Crystal  Space group  System  Method  Remark  Result
rock-salt rubidium iodide  -  free carriers (electrons)  r²SCAN + spin-orbit coupling  -  thermopower S with 1e+18 carriers/cm³ at 900 K -500 μV K⁻¹; thermopower S with 1e+19 carriers/cm³ at 900 K -305 μV K⁻¹; thermopower S with 1e+20 carriers/cm³ at 900 K -132 μV K⁻¹
tetragonal ordered Sn₀.₂₅Ge₀.₇₅  P4̄m2  -  DFT (r2SCAN)  -  one-dimensional r.m.s. amplitude of vibration of tin atoms at 0 K 0.038 Å; one-dimensional r.m.s. amplitude of vibration of germanium atoms at 0 K 0.042 Å
In2Te2S  Imm2  at 600 K  r²SCAN+rVV10  -  lattice thermal conductivity 1.3 W/m·K; phonon thermal conductivity of the isotopically pure crystal 1.3 W/m·K; lattice thermal conductivity including grain-boundary scattering (100 nm grains) 0.99 W/m·K; thermal diffusivity α (lattice only) 1.0 mm²/s; constant-volume volumetric heat capacity ρc_v 1.25 MJ/(m³ K); specific-heat-weighted anharmonic phonon linewidth in percent of frequency 6.5
monoclinic Ge₃AsP₂  C2/m  free carriers (electrons)  r²SCAN + spin-orbit coupling  The undoped crystal's own electrons and holes change the coefficient by 10 μV/K or more up to 10¹⁹ per cm³ at 900 K, and the second set's often at heavier doping and lower temperature too. Those values hang on the gap, and on giving electrons and holes the same relaxation time. r2SCAN usually makes a gap too narrow. HSE06 gives these bands a gap of 1.07 eV  maximum PF/τ at 300 K with a Seebeck coefficient of at least 100 μV/K in magnitude 22 ×10¹⁰ W/(m K² s)
monoclinic ZnIn₂Se₂S₂  C2  temp. 300 K  r²SCAN+rVV10  -  frequency at 50% cumulative lattice thermal conductivity 35 cm^-1; frequency at 90% cumulative lattice thermal conductivity 70 cm^-1
orthorhombic ScInS₃  Cmc2₁  temp. 300 K  r²SCAN+rVV10  -  heat-carrier mean free path (median) 59 nm; median velocity of the phonons responsible for heat conduction 2.3 km s⁻¹; median relaxation time of heat-carrying phonons 19 ps
tetragonal ordered Hf₀.₇₅Ti₀.₂₅O₂  I4̄2m  -  DFT (r2SCAN)  -  powder SHG coefficient 1.21 pm/V; d_max for E(2ω) ∥ E(ω) 1.66 pm/V; Miller's delta 0.019 pm/V
rutile SnO2  P42/mnm  electrons  HSE06 + spin-orbit coupling  -  thermopower S with 1e+18 carriers/cm³ at 600 K -395 μV K⁻¹; thermopower S with 1e+19 carriers/cm³ at 600 K -205 μV K⁻¹; thermopower S with 1e+20 carriers/cm³ at 600 K -66 μV K⁻¹